Computed values

According to PET-OMAD-S (machine-learned potential), Mg2NiAgSb2 (P-4m2) (remark: doubtful: the cell and its end members may not have kept one structure) has an E_mix (ref. MgNiSb and MgAgSb, both F-43m) of 0.232 meV/atom.